Simulation summary

## Ge2Sb2S2Te3 (Cm)
GLLB-SC results
hole conductivity effective mass (directional harmonic mean): 0.195 m₀